Calculations on an added bromine atom in amorphous Ti37Al27C36 (in one cell, at the highest saddle of the easiest endless path, with nearby atoms Ti 2.43, Al 2.45, Al 2.52, Ti 2.77 Å away, without zero-point energy) with r²SCAN (remark: not checked against measurements; the chain of hops may not join up in DFT; for H in metallic glasses such barriers are mostly above the measured ones; a learned potential made the glass) yield an activation energy of permeation (per atom, from Br2 gas) of 3.22 eV.
Calculations on an added fluorine atom in amorphous Ta50N32O18 (mean over cells, without zero-point energy) with RPBE on rescaled r2SCAN geometries (remark: not checked against measurements; a cell of the glass isn't fully settled; the settled glass's own saddles weren't calculated, which makes the barrier unsure; for H in metallic glasses such barriers are mostly above the measured ones; a learned potential made the glass) yield an activation energy of permeation (per atom, from F2 gas) of -0.85 eV.